Simulation summary

When UNa₃Te₄ (#13) is calculated with r²SCAN+rVV10, the largest sphere-integrated spin magnetisation is 1.72 μ_B.
We ran r²SCAN on ordered Ti₂Te₂.₅S₀.₅ (#12) and found that its stiffness coefficient c11 is 96.7 GPa, its stiffness coefficient c12 is 18.7 GPa, its stiffness coefficient c13 is 19.5 GPa, its stiffness coefficient c22 is 120 GPa, its stiffness coefficient c23 is 38.6 GPa and its stiffness coefficient c33 is 109 GPa.
We ran r²SCAN+rVV10 on Pu₂AcCs₃S₆ (#12) and found that its NN Pu–S separation is 2.84 angstrom, its NN Ac–S separation is 2.98 angstrom and its NN Cs–S separation is 3.44 angstrom.
We ran r²SCAN on Mo₁₄NbZr (#65) and found that its hyperbolic spectral bandwidth Δ(ħω) is 0.00 eV and its interband ε_2 averaged over 800–2500 nm is 37.
When WCsCl₆ (#15) is calculated with r²SCAN+U+rVV10, the mean local plus induced spin moment per W atom is 1 μ_B.
We ran r²SCAN on SnGaY₄ (#15) and found that its Drude plasma energy ħΩ_p is 1.67 eV, its v_F,rms is 2.37 ×10⁵ m/s, its figure of merit ρ_0λ is 49.2 ×10⁻¹⁶ Ω m², its minimum plasma frequency is 1.12 eV, its maximum plasma frequency is 2.37 eV and its product of resistivity and electron mean free path along the most favourable axis is 29.5 ×10⁻¹⁶ Ω m².
When BiLa₄SbAs₂ (#10) is calculated with r²SCAN+rVV10, the shear modulus G is 37.1 GPa, the Young's modulus E is 93.0 GPa, the Poisson's ratio is 0.25, the mass density is 6.65 g/cm^3, the incompressibility K is 62.7 GPa and the universal elastic anisotropy (A_U) is 1.1.
We ran r²SCAN+U on Co2(SeO3)F2 (Pnma) and found that its number of electrons in occupied 2p states per F atom is 5.7 and its band center ε_2p − E_VBM of occupied F states is -4.17 eV.
We ran r²SCAN+U on UInCsBr₆ (#163) and found that its n-type DOS effective mass is 14 m_e, its effective conduction band density of states (300 K) is 1.4e+21 cm⁻³, its spacing of the two lowest conduction bands in the spin channel of the CBM is 0.00 eV, its E_CBM(opposite spin) − E_CBM is 0.99 eV, its effective hole mass is 4.7 m_e and its hole density-of-states effective mass is 3.2 m_e.
When BaTlPS₄ (#11) is calculated with r²SCAN+rVV10, the number of electrons in occupied 3p states per S atom is 4.7 and the band center ε_3p − E_VBM of occupied S states is -1.97 eV.
When LaCrFeC2 (I-4m2) is calculated with r²SCAN, the bare Drude plasma energy is 3.33 eV, the lowest principal unscreened plasma frequency is 3.07 eV, the lowest plasmon energy ħω_pl is 11.91 eV, the quasi-static Q_LSPR (−ε_1/ε_2) at 633 nm is 0.02, the solar-weighted absorptance of an optically thick sample is 48 % and the daylight transmittance of a 10 nm film is 31 %.
We ran r²SCAN on Cu₇Ni₅Ca (#44) and found that its density of electronic states at ε_F is 0.54 per eV per atom.
When GaPb₂NaO₆ (#146) is calculated with r²SCAN, the m_e* (∥ ab) is 0.26 m_e and the effective electron mass in the c direction is 0.28 m_e.
When RhAg₂F₆ (#136) is calculated with r²SCAN, the Drude plasma energy ħΩ_p is 0.76 eV, the v_F,rms is 0.64 ×10⁵ m/s, the figure of merit ρ_0λ is 63.7 ×10⁻¹⁶ Ω m², the minimum plasma frequency is 0.56 eV, the maximum plasma frequency is 0.84 eV and the product of resistivity and electron mean free path along the most favourable axis is 50.5 ×10⁻¹⁶ Ω m².
When ordered In₀.₁₂₅Ga₀.₈₇₅Sb (#216) is calculated with r²SCAN+rVV10, the volume is 29 Å3/atom.
When hydromagnesite (Mg₅(CO₃)₄(OH)₂·4H₂O) is calculated with r²SCAN+SOC, the E_g (r2SCAN+SOC) is 5.27 eV.
We ran r²SCAN on Mo₃WV₃ (#11) and found that its shear modulus G is 87.9 GPa, its Young's modulus E is 236 GPa, its Poisson's ratio is 0.34, its mass density is 10.2 g/cm^3, its incompressibility K is 247 GPa and its universal elastic anisotropy (A_U) is 0.61.
We ran r²SCAN on Au3In2Sb (Cmcm) and found that its number of electrons in occupied 5d states per Au atom is 9.6, its occupied Au 5d band center relative to the Fermi level is -5.07 eV, its number of electrons in occupied 5s states per In atom is 1.4, its occupied In 5s band center relative to the Fermi level is -5.38 eV, its number of electrons in occupied 5p states per In atom is 2.0 and its occupied In 5p band center relative to the Fermi level is -3.56 eV.
When InZnAu₄Cu₂ (#166) is calculated with r²SCAN, the bare Drude plasma energy is 8.13 eV, the lowest principal unscreened plasma frequency is 7.64 eV, the quasi-static Q_LSPR (−ε_1/ε_2) at 633 nm is 2.9, the solar-weighted absorptance of an optically thick sample is 19 %, the daylight transmittance of a 10 nm film is 48 % and the hyperbolic spectral bandwidth Δ(ħω) is 0.00 eV.
When V2O(PO4)2 (Pnma) is calculated with HSE, the theoretical band gap E_g is 2.6 eV.
When ZrH₂I₂Br₂ (#12) is calculated with HSE, the theoretical band gap E_g is 1.9 eV.
When Ta2NbRh9 (P4/mmm) is calculated with r²SCAN, the ρλ figure of merit along the worst transport axis is 11.2 ×10⁻¹⁶ Ω m².
When Ir₃RhCa₂As₄ (#115) is calculated with r²SCAN, the Ca 3d PDOS at E_F (states/eV/Ca atom) is 0.24, the Rh 4d PDOS at E_F (states/eV/Rh atom) is 0.85, the Ir 5d PDOS at E_F (states/eV/Ir atom) is 0.46, the As 4s PDOS at E_F (states/eV/As atom) is 0.026 and the As 4p PDOS at E_F (states/eV/As atom) is 0.28.
We ran r²SCAN on Ti5Ni6Zn (Immm) and found that its reflectance at 450 nm is 51 %, its reflectance at 550 nm is 45 %, its reflectance at 633 nm is 42 % and its reflectance at 650 nm is 42 %.
When La4Co2Pd (I-42d) is calculated with r²SCAN, the L* value is 82, the CIE 1976 a* coordinate is 0.00, the CIELAB b* (+ yellow, − blue) is 3 and the CIE 1976 a,b chroma is 3.
We ran r²SCAN on Ca2Au5Ge3 (Ibam) and found that its NN Au–Ge separation is 2.46 angstrom and its NN Ca–Au separation is 3.14 angstrom.
We ran r²SCAN on Y2Mn4Zn3C3 (C2/c) and found that its volume is 14 Å3/atom.
We ran r²SCAN+rVV10 on PuFr₄O₅ (#79) and found that its theoretical band gap E_g is 1.4 eV.
We ran r²SCAN+U on MnBa₂TeO₆ (#225) and found that its band gap pressure coefficient is -11.5 meV/GPa, its theoretical dE_g/d ln V is 1.48 eV, its theoretical hydrostatic deformation potential of the lowest direct gap (dE/d ln V) is 1.48 eV, its logarithmic derivative of the magnetic moment with respect to volume is 0.08 and its incompressibility K is 128 GPa.
When Y₅Ca₃ (#123) is calculated with r²SCAN, the density of electronic states at ε_F is 0.54 per eV per atom.
When Pt₄MnLa₂Sb₃ (#115) is calculated with r²SCAN, the magnitude of m_s(Mn) with SOC is 4.09 μ_B.
We ran r²SCAN on Rh₆BaSb₄ (#187) and found that its EFG tensor eigenvalue V_zz for Ba is -3.07 ×10²¹ V/m², its η_Q(Ba) is 0.00, its Ba quadrupolar coupling magnitude is 17.5 MHz and its maximum barium nuclear quadrupole resonance (NQR) frequency is 8.77 MHz.